Calculated properties

Crystal & Symmetry & Method & Remark & Result \\
\hline
orthorhombic LuYO$_{2}$Br$_{2}$ & Pmma, No. 51 & r2SCAN & - & heat of formation -3.18 eV atom⁻¹ \\
Ga$_{2}$O$_{3}$ grown in a hydrogen ambient (10^0 bar, 950 °C, anion share 1) with Zn at a doping level of 10^15 cm⁻³ and given a post-growth anneal at 950 °C & - & r2SCAN & hydrogen from H2 or its compound with the anion, whichever gives it the lower chemical potential & acceptor level above the valence band maximum 0.385 eV \\
yttrium orthoaluminate perovskite & - & r2SCAN+rVV10 & - & magnetization M 0.00 μB per atom \\
tetragonal Cu$_{2}$ZnO$_{2}$ & I4/mmm, No. 139 & r2SCAN & - & calculated density 4.21 g/cm³; formation energy with respect to competing phases 153 meV per atom; cohesive energy per atom 3.78 eV atom⁻¹ \\
pyrochlore lanthanum cerate & - & HSE06 & - & computed band gap 4.01 eV \\
triclinic RuMo$_{2}$Se$_{4}$ & P$\bar{1}$, No. 2 & r2SCAN+rVV10 & - & average volume per atom 21.2 Å³ per atom \\
orthorhombic Y$_{3}$Ni$_{2}$Si$_{3}$ & Cmcm, No. 63 & r2SCAN & - & calculated density 5.34 g/cm³; formation energy with respect to competing phases 11 meV per atom; cohesive energy per atom 5.31 eV atom⁻¹; total density of states (TDOS) at E$_{F}$ 0.31 per eV per atom \\
GaInAs2 at −1.2% strain & - & PBEsol & - & mixing energy relative to the binary end members 20.0 meV per atom \\